hydroxylated (0001) surface of α-Al2O3 at a bridging OH coverage of 15.3 nm⁻², band of the rock of CH3 bonded to O (4 modes per cell) at the reacting site after the step O-H* + SiPh(OMe)3 → O-SiPh(OMe)2* + MeOH, 1.4 nm² cell by r²SCAN+rVV10 (remark: such values missed their lab check in r2SCAN+rVV10; the product may have lower forms) => lowest harmonic frequency in the band 1171 1/cm, harmonic wavenumber of the highest mode in the band 1208 1/cm
bare W(110), band of the bend of NH bonded to C and two W (mixed with the bend of CH bonded to two C and W; the lower in wavenumber of 2 such; 2 modes per cell) at the reacting site after the step aniline → NHPh* + H* (aniline dissociates at a bond to H), 1.1 nm² cell by r²SCAN+rVV10 (remark: such values missed their lab check in r2SCAN+rVV10; the product may have lower forms) => lowest harmonic frequency in the band 626 1/cm, harmonic wavenumber of the highest mode in the band 630 1/cm
α-cristobalite SiO2(101) with 4.9 single silanols per nm², band of the rock of CH3 bonded to N (the 2nd highest in wavenumber of 3 such; 3 modes per cell) at the reacting site after the step Mg-O-H* + Hf(NMe2)4 → Mg-O-Hf(NMe2)3* + HNMe2 (earlier: MgCp2 binds at O-H and loses Cp as CpH, then H2O replaces the grafted group's Cp with OH, releasing CpH), 1.6 nm² cell by r²SCAN+rVV10 (remark: such values missed their lab check in r2SCAN+rVV10; the product may have lower forms) => lowest harmonic frequency in the band 1150 1/cm, harmonic wavenumber of the highest mode in the band 1165 1/cm
pristine Al(111), band of the antisymmetric deformation of CH3 bonded to Si (mixed with the umbrella of CH3 bonded to N; 7 modes per cell) at the reacting site before the step SiMe3* → SiMe2* + Me* (earlier: SiMe3(NMe2) dissociates at its bond to NMe2), 1.1 nm² cell by r²SCAN+rVV10 (remark: such values missed their lab check in r2SCAN+rVV10) => lowest harmonic frequency in the band 1426 1/cm, harmonic wavenumber of the highest mode in the band 1452 1/cm
Si0.5Ge0.5(100)-(2×1):H (one H bonded to each dimer atom), band of the antisymmetric C-H stretch of CH3 bonded to C (6 modes per cell) at the reacting site after the step Si-H* + Hf(NEtMe)4 → Si-Hf(NEtMe)3* + HNEtMe, 1.2 nm² cell by r²SCAN+rVV10 (remark: one random arrangement of the alloy; the product may have lower forms) => lowest harmonic frequency in the band 3087 1/cm, harmonic wavenumber of the highest mode in the band 3098 1/cm
θ-TaN(0001), with a full layer of NH in the places of the next N, band of the N-H stretch of NH bonded to three Ta (12 modes per cell), 0.9 nm² cell by r²SCAN+rVV10 (remark: such values missed their lab check in r2SCAN+rVV10; an idealized termination) => lowest harmonic frequency in the band 3503 1/cm, harmonic wavenumber of the highest mode in the band 3508 1/cm
β-Si3N4(0001) with surface densities of 6.0 nm⁻² for NH2 and 6.0 nm⁻² for NH, band of the Si-N stretch of NH2 bonded to Si (mixed with the motion of the slab's own bonds; 3 modes per cell) at the reacting site after the step N-H* + SiMe3(NMe2) → N-SiMe2(NMe2)* + CH4, 1.5 nm² cell by r²SCAN+rVV10 (remark: such values missed their lab check in r2SCAN+rVV10; the product may have lower forms) => lowest harmonic frequency in the band 829 1/cm, harmonic wavenumber of the highest mode in the band 859 1/cm
bare Ir(111), band of the antisymmetric C-H stretch of CH3 bonded to Si (4 modes per cell) at the reacting site after the step SiMe3* → SiMe2* + Me* (earlier: SiMe3(NMe2) dissociates at its bond to NMe2), 1.0 nm² cell by r²SCAN+rVV10 (remark: such values missed their lab check in r2SCAN+rVV10; the product may have lower forms) => lowest harmonic frequency in the band 3051 1/cm, harmonic wavenumber of the highest mode in the band 3075 1/cm
AlN(0001), with OH on three in four of the top Al atoms and H2O on the rest, band of the O-H stretch of weakly hydrogen-bonded OH bonded to Al (the lower in wavenumber of 2 such; 6 modes per cell), 1.0 nm² cell by r²SCAN+rVV10 (remark: the slab has an unscreened polarization field; noisy force constants) => lowest harmonic frequency in the band 3683 1/cm, harmonic wavenumber of the highest mode in the band 3775 1/cm, harmonic vibrational wavenumber for light polarised along the surface normal 3727 1/cm, harmonic IR band position for light polarized parallel to the surface 3713 1/cm
pristine Ru(0001), band of the antisymmetric C-H stretch of CH3 bonded to Ga (4 modes per cell) at the reacting site after the step GaMe3 → GaMe2* + Me*, 1.0 nm² cell by r²SCAN+rVV10 (remark: such values missed their lab check in r2SCAN+rVV10; the product may have lower forms) => lowest harmonic frequency in the band 3088 1/cm, harmonic wavenumber of the highest mode in the band 3118 1/cm